Computed values

Compound & Case & Method & Remark & Result \\
\hline
gas-phase protolysis TiCpCl2F + HF → TiCpClF2 + HCl & - & PBE0-D3(BJ)//ωB97X-D3(BJ) & the same calculation in ωB97M-V missed its lab check on activation energies & enthalpy of activation at 298 K (singlet pathway, from separated reactants) 23.5 kJ/mol \\
amorphous SiO2 with 1.4 free OH per nm² & top Si atom (originally bonded to 4 O) carrying 4 OCH3 (the surface has 4 H on its O atoms), 1.45 nm² cell & r2SCAN+rVV10 & a state may be metastable; another Si also takes a fifth neighbour, which the equation doesn't show; one patch of a glass that a learned potential made; the site is in a strained three-membered ring; the surface is metastable, as it has a lower form & displacement of the Si atom away from the surface 1.52 angstrom \\
BHF2 adsorbed on Rh(100) & - & detailed balance with unit sticking on optB88-vdW//rev-vdW-DF2 & the same calculation in rev-vdW-DF2 missed its lab check on binding energies; some starts fell apart, so it may be short-lived & log10(k$_{d}$/s⁻¹) for desorption at 200 °C 13.3; log10(k$_{d}$/s⁻¹) for desorption at 300 °C 13.3; log10(k$_{d}$/s⁻¹) for desorption at 400 °C 13.4 \\
zinc-blende SiGe & Ta replacing Si, an ordered alloy, charge 0, spin 1/2, about D2d symmetry, nucleus: Ta with 4 Ge at 2.53 Å, part of the defect and with the most spin & DD-PBE0 on HSE06 geometries & transition-metal guests' couplings missed their lab check; the orbital term is left out, and may be large; the isotropic part lacks core polarization & anisotropic hf constant b(¹⁸¹Ta) (defined by A∥ = a + 2b) -44.9 MHz \\